GGA-PBE predicts that CuO in Fm-3m, no. 225 (P = 8 GPa) has a density of states at the Fermi level of 0.723 states/eV per atom and a mean Fermi velocity of 4.689 10⁵ m/s.

GGA-PBE gives NbMnCoGa in F-43m, no. 216 a density of states at the Fermi level of 0.084 states/eV per atom.

WC gives HfTaC2 in R-3m, no. 166 a density of states at the Fermi level of 0.283 states/eV per atom and a mean Fermi velocity of 7.986 10⁵ m/s.

GGA-PBEsol gives Sr2Mn2ZnSb3 in I4mm, no. 107 a density of states at the Fermi level of 0.654 states/eV per atom, a spin polarisation near the Fermi level of -46.11 % and a largest spin moment on one atom of 3.111 μB.

r2SCAN meta-GGA gives PbSn9 in C2, no. 5 (P = 4 GPa) a density of states at the Fermi level of 0.361 states/eV per atom.

GGA-PBEsol predicts that ZrWSi4 in F222, no. 22 has a density of states at the Fermi level of 0.285 states/eV per atom.

GGA-PBEsol predicts that CoAg in R-3m, no. 166 (P = 9 GPa) has a density of states at the Fermi level of 1.102 states/eV per atom, a mean Fermi velocity of 3.435 10⁵ m/s, a spin polarisation near the Fermi level of -74.42 % and a largest spin moment on one atom of 1.784 μB.

GGA-PBE predicts that Hg3Sn in C2/m, no. 12 (in the In3Sn lattice) (remark: doubtful) has a density of states at the Fermi level of 0.308 states/eV per atom and a mean Fermi velocity of 9.918 10⁵ m/s.